First-principles data

Pt2NiZn (space group Cmmm)
functional: r2SCAN
lattice parameter along the a axis: 5.550 Å
unit cell dimension b: 6.982 Å
unit-cell parameter c: 2.786 Å
ρ_calc: 15.82 g cm⁻³
mean nearest-neighbour (NN) spacing: 2.629 Å

Mg2ZnO3 (space group I4/mmm)
functional: PBEsol0
calculated E_g: 5.06 eV